Simulation summary

## ordered W₀.₅Mo₀.₅S₀.₅Te₁.₂₅Se₀.₂₅ (Cm, monoclinic)
r²SCAN+D3(BJ) results
WMoSSe₃–WMoSTe₃ mixing energy (Pm endmembers as reference): 2.518 meV atom⁻¹